DFT results

AM05 predicts that B2 MnAu (space group Pm-3m) (-1.5% biaxial strain in the (111) plane) (remark: doubtful: differences from other cells or methods may come from unequal k-meshes, smearings or other settings) has a largest spin moment on one atom of 3.846 μB. As measured, unstrained MnAu (distorted CsCl type, P4/mmm) has an ordered moment of 3.5 μB (for Mn).